NiSi2 (nickel silicide), B-steps, running along a close-packed direction with triangular microfacets, on the (111) surface, fluorite structure, unreconstructed, single-layer step
functional: PBEsol
remark: not checked against measurements; not converged with the slab's thickness or the k-mesh; not resolved from the numerical error
inverse-square step repulsion constant A (A/w² contribution to the step energy per length at separation w): 200 meV Å

MoSi2 (molybdenum silicide), [1-10] step on the (110) surface, C11b structure, unreconstructed, one-layer-high step edge
functional: PBEsol
remark: not checked against measurements; not converged with the slab's thickness or the k-mesh; fitted to a few narrow terraces
inverse-square step repulsion constant A (A/w² contribution to the step energy per length at separation w): -732 meV Å

TiN (Fm-3m), open step along [11-2] on the N-ended (111) surface, unreconstructed, one layer high
functional: RPBE on rescaled PBEsol geometries
remark: not checked against measurements; a single point with large forces left, so relaxing it would change the energy; may include a rearrangement that the flat terrace's cell can't make; the unreconstructed terrace may be unstable against steps; fitted to a few narrow terraces
inverse-square step repulsion constant A (A/w² contribution to the step energy per length at separation w): 3010 meV Å